An In atom (neighbours O at 2.13, 2.14, 2.15 and 2.33 Å; nearest metal Ga at 3.05 Å; 3.02 Å from the defect) with the most spin in its sphere at an O vacancy holding two H (charge +1; as one H on metal and a hydroxyl; the missing O was bonded to 1 In, 1 Ga and 1 Zn; nearest metals Ga at 1.7 Å, Zn at 2.0 Å, Zn at 2.9 Å, In at 3.0 Å and In at 3.6 Å) in low-density amorphous InGaZnO4 (5.24 g/cm³) was studied in LAK on r2SCAN geometries (remark: a learned potential made the glass), where its net s spin on the atom (in its PAW sphere) equals 0.166 electrons, its net p spin on the atom (in its PAW sphere) equals 0.067 electrons and its net d spin on the atom (in its PAW sphere) equals -0.003 electrons.